First-principles data

According to OFR2, NiB2 [P63/mmc, hexagonal] has a density of states within about 0.2 eV of the Fermi energy of 0.422 states/eV per atom.
According to HSE06, Sc2LaN [R-3m, rhombohedral] (constrained to the YSc2N lattice) has a density of states within about 0.2 eV of the Fermi energy of 0.893 states/eV per atom and an average band velocity magnitude at EF of 3.299 10⁵ m/s.
According to LAK, Mo4Ir3Pt [Fmm2] has a density of states within about 0.2 eV of the Fermi energy of 0.557 states/eV per atom.
At the PBEsol level, RhLiTe2 [P-3m1, trigonal] shows a density of states within about 0.2 eV of the Fermi energy of 0.318 states/eV per atom, an average band velocity magnitude at EF of 3.970 10⁵ m/s, a GH of 33.47 GPa, a Hill-averaged Young's modulus of 83.51 GPa, a C11 of 135.7 GPa and a C12 of 54.48 GPa.
According to r2SCAN, Al5RhLa [P4/mmm, tetragonal] has a density of states within about 0.2 eV of the Fermi energy of 0.236 states/eV per atom.
According to PBEsol, Ba2AuTlO4 [P4/mmm] has a density of states within about 0.2 eV of the Fermi energy of 0.043 states/eV per atom.
According to LDA, Ti2AlC MAX phase [P63/mmc] has a density of states within about 0.2 eV of the Fermi energy of 0.339 states/eV per atom.
At the HISS level, CrTaN [P4/nmm, tetragonal] (constrained to the ZrCrN lattice) shows a density of states within about 0.2 eV of the Fermi energy of 0.312 states/eV per atom.
According to r2SCAN, GaZnCuSr [R3m, rhombohedral] has a density of states within about 0.2 eV of the Fermi energy of 0.553 states/eV per atom, an average band velocity magnitude at EF of 5.084 10⁵ m/s, an intraband plasma frequency ωp (isotropic average) of 5.189 eV, an intraband plasma frequency ωp (E ∥ ab) of 5.919 eV, a ρ0λ averaged over transport directions of 13.59 10⁻¹⁶ Ω m² and a ρλ figure of merit for basal-plane transport of 10.82 10⁻¹⁶ Ω m².
According to WC, Al3Ag4 [Immm, orthorhombic] has a density of states within about 0.2 eV of the Fermi energy of 0.266 states/eV per atom.
According to HSE06, CoLaP [I41md, tetragonal] (under biaxial strain of +1.6% in the (001) plane, other dimensions fixed) has a density of states within about 0.2 eV of the Fermi energy of 0.533 states/eV per atom, an energy difference ΔE with respect to the unstrained lattice of 7.802 meV atom⁻¹ and an average in-plane stress (tensile positive) of 4.038 GPa.
At the HSE06+D3(BJ) level, 1T-tantalum ditelluride [P-3m1, trigonal] shows a density of states within about 0.2 eV of the Fermi energy of 0.444 states/eV per atom and an average band velocity magnitude at EF of 6.950 10⁵ m/s.
According to AM05, Zr2Ta4C3 [P31m, trigonal] has a density of states within about 0.2 eV of the Fermi energy of 0.762 states/eV per atom.
According to r²SCAN+SOC, Al3CoCr2 [P4/mmm, tetragonal] (remark: not the ground state) has a density of states within about 0.2 eV of the Fermi energy of 0.372 states/eV per atom, a maximum atom-resolved spin moment of 2.747 μ_B and a largest single-atom μ_orb (magnitude) of 0.034 μ_B.
At the r²SCAN+rVV10 level, RhScMg [I4mm, tetragonal] (remark: doubtful) shows a density of states within about 0.2 eV of the Fermi energy of 0.246 states/eV per atom, an average band velocity magnitude at EF of 2.727 10⁵ m/s, a ħω_p,c of 2.048 eV and a bulk resistivity × MFP, c direction of 45.43 10⁻¹⁶ Ω m².
According to r2SCAN, BiSnInPd3 [R3, rhombohedral] (constrained to the Au3InSnBi lattice) has a density of states within about 0.2 eV of the Fermi energy of 0.399 states/eV per atom.